First-principles data

r²SCAN gives the magnesium scandium gallium sulfide MgScGaS₄ in Pnma, No. 62 an elastic constant (C44) of 32.0 GPa, an elastic constant (C55) of 31.4 GPa and an elastic constant (C66) of 27.7 GPa.
r²SCAN predicts that La4CoInSb in Cmcm has an elastic constant (C11) of 92.1 GPa, an elastic constant (C12) of 29.1 GPa, an elastic constant (C13) of 35.0 GPa, an elastic constant (C22) of 96.1 GPa, an elastic constant (C23) of 28.9 GPa and an elastic constant (C33) of 91.6 GPa.
r²SCAN predicts that NiGeS in Pca2₁, No. 29 has an elastic constant (C11) of 273 GPa, an elastic constant (C12) of 52.9 GPa, an elastic constant (C13) of 51.1 GPa, an elastic constant (C22) of 279 GPa, an elastic constant (C23) of 44.1 GPa and an elastic constant (C33) of 279 GPa.
r2SCAN+rVV10 predicts that C4H8CuN4O8 in C2/c has an elastic constant (C11) of 35.7 GPa, an elastic constant (C12) of 13.6 GPa, an elastic constant (C13) of 22.6 GPa, an elastic constant (C22) of 59.1 GPa, an elastic constant (C23) of 29.9 GPa and an elastic constant (C33) of 63.2 GPa.
r2SCAN+rVV10 predicts that C₁₂H₃₂N₂O₉ in C2, No. 5 has an elastic constant (C44) of 4.8 GPa, an elastic constant (C55) of 9.4 GPa, an elastic constant (C66) of 9.1 GPa, an elastic constant (C15) of 1.5 GPa, an elastic constant (C25) of 1.6 GPa and an elastic constant (C35) of -2.5 GPa.
r²SCAN gives Nb₂BN in Cmcm, No. 63 an elastic constant (C11) of 515 GPa, an elastic constant (C12) of 171 GPa, an elastic constant (C13) of 201 GPa, an elastic constant (C22) of 551 GPa, an elastic constant (C23) of 169 GPa and an elastic constant (C33) of 544 GPa.
r2SCAN+rVV10 gives the silver copper indium selenide AgCuIn₂Se₄ in I4̄, No. 82 an elastic constant (C16) of 0.5 GPa.
r²SCAN gives LaAsS in I4/mmm, No. 139 an elastic constant (C11) of 158 GPa, an elastic constant (C12) of 58.2 GPa, an elastic constant (C13) of 41.0 GPa, an elastic constant (C33) of 139 GPa, an elastic constant (C44) of 40.3 GPa and an elastic constant (C66) of 71.1 GPa.